polar o-HfO₂ (110) (bulk Pmn2_1, free-standing slab, 5 cation layers), planes indexed in a 3.4 × 5.1 × 3.8 Å lattice, strained by -3% along both in-plane axes, bare surfaces
functional: r²SCAN+rVV10
remark: the same calculation in HSE06 missed its lab check; the k-mesh can miss a band edge
ionization energy (IE) from the bulk VBM to the mean vacuum level of the two faces: 7.52 eV